Simulation summary

crystal & symmetry & case & functional & remark & result \\
\hline
bare Si(100), with buckled dimers (p(2×2)) & - & Cl atom (bonded to Si of the surface) of reacted Si2Cl6 (split into Cl5Si2 (on Si) and Cl (on Si)), coverage 0.85 per nm² & r²SCAN on r²SCAN+rVV10 geometries & other products may be lower & Cl Bader charge (ground state) -0.76 e; Bader charge on Cl in the core-hole state, including the charge of the hole -0.04 e; number of electrons gained by the adsorbate on core-hole formation from Bader analysis, which overestimates the charge transfer 0.15 \\
α-cristobalite SiO2(101) with 4.9 Q³ silanols/nm² & - & Cl atom (bonded to Al; accepting an H bond from O; one of 2 alike) of intact adsorbed AlCl3, at a coverage of 0.61/nm² & r²SCAN on r²SCAN+rVV10 geometries & - & Cl Bader charge (ground state) -0.80 e; Bader charge on Cl in the core-hole state, including the charge of the hole 0.03 e; number of electrons gained by the adsorbate on core-hole formation from Bader analysis, which overestimates the charge transfer 0.08; range of initial-state Cl 2p3/2 core-level shifts among like atoms (max − min) 0.13 eV \\
bare GaN(10-10) & - & Cl atom (in Cl3Hf; bonded to Hf, and to Ga of the surface; one of 2 alike) of the adsorbed product of the step HfCl4 → HfCl3* + Cl*, coverage 1.01 per nm² & r²SCAN on r²SCAN+rVV10 geometries & the product may have lower forms & Cl Bader charge (ground state) -0.64 e; Bader charge on Cl in the core-hole state, including the charge of the hole 0.04 e; number of electrons gained by the adsorbate on core-hole formation from Bader analysis, which overestimates the charge transfer 0.27 \\
pristine (010) facet of Pnma NiSi (smallest lattice constant b) & - & Cl atom (bonded to Hf, and to Si of the surface) of intact adsorbed HfCl4, at a coverage of 0.89/nm² & r²SCAN on r²SCAN+rVV10 geometries & the thin slab distorts; the surface is metastable, as it has a lower form & Cl Bader charge (ground state) -0.73 e; Bader charge on Cl in the core-hole state, including the charge of the hole -0.08 e; number of electrons gained by the adsorbate on core-hole formation from Bader analysis, which overestimates the charge transfer 0.48 \\
bare Mo(110) slab & - & Cl atom (in Cl4Ta; bonded to Ta, and to 2 Mo of the surface; one of 2 alike) of the adsorbed product of the step TaCl5 → TaCl4* + Cl*, at a coverage of 0.89/nm² & r²SCAN on r²SCAN+rVV10 geometries & the product may have lower forms & Cl Bader charge (ground state) -0.65 e; Bader charge on Cl in the core-hole state, including the charge of the hole -0.10 e; number of electrons gained by the adsorbate on core-hole formation from Bader analysis, which overestimates the charge transfer 0.64; range of initial-state Cl 2p3/2 core-level shifts among like atoms (max − min) 0.11 eV \\
TiN(111) with a complete O monolayer at the would-be N positions and 1/3 ML of H bound to O & - & Cl atom (in ClMoO2; bonded to Mo) of the adsorbed product of the step O-H* + MoO2Cl2 → O-MoO2Cl* + HCl, at a coverage of 1.08/nm² & r²SCAN on r²SCAN+rVV10 geometries & an idealized termination; the product may have lower forms & Cl Bader charge (ground state) -0.47 e; Bader charge on Cl in the core-hole state, including the charge of the hole 0.05 e; number of electrons gained by the adsorbate on core-hole formation from Bader analysis, which overestimates the charge transfer 0.84 \\
gaseous indium trichloride (InCl3) & - & Cl atom (bonded to In; one of 3 alike), isolated molecule & r²SCAN on r²SCAN+rVV10 geometries & - & Cl Bader charge (ground state) -0.53 e; Bader charge on Cl in the core-hole state, including the charge of the hole 0.15 e \\
clean α-Al2O3(0001) & - & Cl atom (in Cl5Si2; bonded to Si; one of 2 alike) of reacted Si2Cl6 (split into Cl5Si2 (on Al and O) and Cl (on Al)), at a coverage of 0.73/nm² & r²SCAN on r²SCAN+rVV10 geometries & other products may be lower & Cl Bader charge (ground state) -0.73 e; Bader charge on Cl in the core-hole state, including the charge of the hole 0.02 e; number of electrons gained by the adsorbate on core-hole formation from Bader analysis, which overestimates the charge transfer 0.16 \\
bare monoclinic-phase HfO2 (-111) substrate & - & Cl atom (bonded to 3 Hf of the surface) of the adsorbed product of the step HfCl3* → HfCl2* + Cl* (earlier: HfCl4 dissociates at its bond to Cl), at a coverage of 0.76/nm² & r²SCAN on r²SCAN+rVV10 geometries & the product may have lower forms & Cl Bader charge (ground state) -0.68 e; Bader charge on Cl in the core-hole state, including the charge of the hole 0.03 e; number of electrons gained by the adsorbate on core-hole formation from Bader analysis, which overestimates the charge transfer 0.23 \\
W & Im-3m, cubic & Cl trapped at a vacancy, Cl adjacent to 9 W & r²SCAN & - & QTAIM atomic charge q(Cl) -0.78 e; V_Bader(Cl) 14.5 Å^3 \\
β-Si3N4 (0001) with surface densities of 6.0 nm⁻² for NH2 and 6.0 nm⁻² for NH & - & Cl atom (in Cl2H3HfN2; bonded to Hf; accepting an H bond from N; one of 2 alike) of the adsorbed product of the step N-HfCl3* + N2H4 → N-HfCl2(NHNH2)* + HCl (earlier: HfCl4 binds at N-H and loses Cl as HCl), at a coverage of 0.67/nm² & r²SCAN on r²SCAN+rVV10 geometries & the product may have lower forms & Cl Bader charge (ground state) -0.75 e; Bader charge on Cl in the core-hole state, including the charge of the hole 0.03 e; number of electrons gained by the adsorbate on core-hole formation from Bader analysis, which overestimates the charge transfer 0.22; range of initial-state Cl 2p3/2 core-level shifts among like atoms (max − min) 0.21 eV \\
bare Ir(111) slab & - & Cl atom (bonded to 3 Ir of the surface; one of 2 alike) of the adsorbed product of the step SiH2Cl* → SiH2* + Cl* (earlier: SiH2Cl2 dissociates at its bond to Cl), at a coverage of 0.98/nm² & r²SCAN on r²SCAN+rVV10 geometries & one H had left the Si atom beforehand, which the equation doesn't show; the product may have lower forms & Cl Bader charge (ground state) -0.38 e; Bader charge on Cl in the core-hole state, including the charge of the hole 0.00 e; number of electrons gained by the adsorbate on core-hole formation from Bader analysis, which overestimates the charge transfer 0.66 \\
InGaZnO4 (amorphous, 6.9 surface OH per nm²) & - & Cl atom (in Cl4Ta; bonded to Ta, and to In of the surface) of reacted TaCl5 (split into Cl4Ta (on In and O) and Cl (on Ga)), at a coverage of 0.86/nm² & r²SCAN on r²SCAN+rVV10 geometries & one small patch, and a learned potential made the glass; the surface is metastable, as it has a lower form; other products may be lower & Cl Bader charge (ground state) -0.63 e; Bader charge on Cl in the core-hole state, including the charge of the hole 0.04 e; number of electrons gained by the adsorbate on core-hole formation from Bader analysis, which overestimates the charge transfer 0.21 \\
bare Ru(0001) slab & - & Cl atom (in Cl3OW; bonded to W, and to Ru of the surface) of reacted WOCl4 (split into Cl3OW (on Ru) and Cl (on Ru)), at a coverage of 0.99/nm² & r²SCAN on r²SCAN+rVV10 geometries & other products may be lower & Cl Bader charge (ground state) -0.48 e; Bader charge on Cl in the core-hole state, including the charge of the hole -0.01 e; number of electrons gained by the adsorbate on core-hole formation from Bader analysis, which overestimates the charge transfer 0.73 \\
bare Co(0001) & - & Cl atom (bonded to Mo) of intact adsorbed MoO2Cl2, coverage 1.19 per nm² & r²SCAN on r²SCAN+rVV10 geometries & partly dissociated, with a bond stretched by over 18%; at best metastable, as a reacted form is lower & Cl Bader charge (ground state) -0.53 e; Bader charge on Cl in the core-hole state, including the charge of the hole 0.04 e; number of electrons gained by the adsorbate on core-hole formation from Bader analysis, which overestimates the charge transfer 0.77 \\
Cu & Fm-3m, cubic & Cl on Cu's site at the coherent twin boundary on (111) & r²SCAN & - & chlorine Bader net charge at the nearest site to the fault plane -0.60 e; d_min(Cl–X) at the site nearest the fault plane, X = any neighboring atom 2.601 Å; chlorine Bader net charge away from the fault (bulk-like site) -0.60 e; Cl nearest-neighbour distance far from the fault plane 2.599 Å; relaxation volume Ω_rel in the bulk-like region distant from the fault 8.6 Å^3 \\
bare Al(111) & - & Cl atom (bonded to Al of the surface) of the adsorbed product of the step MoCl4* → MoCl3* + Cl* (earlier: MoCl5 dissociates at its bond to Cl), coverage 0.91 per nm² & r²SCAN on r²SCAN+rVV10 geometries & the product may have lower forms & Cl Bader charge (ground state) -0.81 e; Bader charge on Cl in the core-hole state, including the charge of the hole -0.07 e; number of electrons gained by the adsorbate on core-hole formation from Bader analysis, which overestimates the charge transfer 0.45 \\
bare CoSi2(111), ending in a Si-Co-Si trilayer & - & Cl atom (bonded to Si of the surface) of reacted TaCl5 (split into Cl3Ta (on Co and Si), Cl (on Si) and Cl (on Co and Si)), coverage 0.91 per nm² & r²SCAN on r²SCAN+rVV10 geometries & other products may be lower & Cl Bader charge (ground state) -0.74 e; Bader charge on Cl in the core-hole state, including the charge of the hole -0.06 e; number of electrons gained by the adsorbate on core-hole formation from Bader analysis, which overestimates the charge transfer 0.50 \\
clean anatase TiO2(101) & - & Cl atom (bonded to 2 Ti of the surface) of the adsorbed product of the step MoO2Cl* → MoO2* + Cl* (earlier: MoO2Cl2 dissociates at its bond to Cl), at a coverage of 0.86/nm² & r²SCAN on r²SCAN+rVV10 geometries & the product may have lower forms & Cl Bader charge (ground state) -0.59 e; Bader charge on Cl in the core-hole state, including the charge of the hole 0.05 e; number of electrons gained by the adsorbate on core-hole formation from Bader analysis, which overestimates the charge transfer 0.25 \\
bare hexagonal La2O3(0001) surface & - & Cl atom (in ClMoO2; bonded to Mo) of the adsorbed product of the step MoO2Cl2 → MoO2Cl* + Cl*, at a coverage of 0.83/nm² & r²SCAN on r²SCAN+rVV10 geometries & the product may have lower forms & Cl Bader charge (ground state) -0.52 e \\
RhAl & Pm-3m, cubic & interstitial chlorine (Cl_i) diffusion, Cl surrounded by 4 Al and 2 Rh at the rate-determining saddle point for three-dimensional diffusion & r²SCAN & - & QTAIM atomic charge q(Cl) -1.09 e; V_Bader(Cl) 14.8 Å^3 \\
ZrN & Fm-3m, cubic & Cl trapped at a vacancy of N, chlorine with 6 Zr and 12 N in its coordination shell & r²SCAN & - & QTAIM atomic charge q(Cl) -1.04 e; V_Bader(Cl) 16.8 Å^3 \\
TiAl3 & I4/mmm, tetragonal & Cl trapped at a vacancy of Al, symmetry-distinct Al site of lowest energy, 4 Cl–Ti and 8 Cl–Al contacts & r²SCAN & - & QTAIM atomic charge q(Cl) -1.01 e; V_Bader(Cl) 18.3 Å^3 \\
bare Rh(111) slab & - & Cl atom (in Cl3Si; bonded to Si, and to Rh of the surface; one of 2 alike) of reacted SiCl4 (split into Cl3Si (on Rh) and Cl (on Rh)), at a coverage of 1.01/nm² & r²SCAN on r²SCAN+rVV10 geometries & other products may be lower & Cl Bader charge (ground state) -0.66 e; Bader charge on Cl in the core-hole state, including the charge of the hole -0.08 e; number of electrons gained by the adsorbate on core-hole formation from Bader analysis, which overestimates the charge transfer 0.71 \\